DFT results

With DFT (r2SCAN), we obtain for Tl2BaMo2O8 in R-3m a formation energy of -2.17 eV/atom.
Calculations on SnP2Se6 in R3 with r2SCAN+rVV10 and r2SCAN (remark: signs depend on the cell's orientation) yield an e11 of 0.03 C/m2, an e14 of -0.11 C/m2, an e15 of 0.03 C/m2, an e22 of -0.09 C/m2, an e31 of 0.00 C/m2 and an e33 of 0.02 C/m2.